DFT results

Al in place of Hf paired with a vacancy of O at the head-to-tail 90° domain wall on (011) in polar orthorhombic (Pca21) Hf0.5Zr0.5O2, a twin that exchanges b and c, by the operation (a,c,b), cations ordered in planes that alternate along a, charge +1, defect at (0, 0, 0) and (0.25, -0.25, -0.25) of the non-polar parent's cell, 3-fold O site, one defect per 75 Å² of wall, wall moving with oxygen staying in its cation tetrahedron by r²SCAN+rVV10 (remark: not checked against measurements) -> E$_{b}$ of the pristine domain wall (same wall area) 0.067 eV
Y_Hf–V_O pair at the 180° (100) DW in polar o-phase Hf$_{0.5}$Zr$_{0.5}$O$_{2}$ (Pca2_1), with the tetragonal pattern reversed and the polar layers in register, cations ordered in planes that alternate along c, charge +1, defect at (0, 0, 0) and (0.25, -0.25, -0.25) of the non-polar parent's cell, 3-fold O site, one defect per 51 Å² of wall, wall moving with oxygen crossing the cation plane by r²SCAN on r²SCAN+rVV10 geometries (remark: not checked against measurements) -> E$_{b}$ of the pristine domain wall (same wall area) 0.105 eV